DFT results

According to r2SCAN meta-GGA, ordered NbW1.5Mo0.5 (Cmmm, #65) has a nearest neighbours (W–Mo) of 2.74 Å and a nearest neighbours (Nb–W) of 2.76 Å.